* PbZn$_{4}$S$_{3}$Se$_{2}$ (R3m): r²SCAN electron band mass 1.07 m₀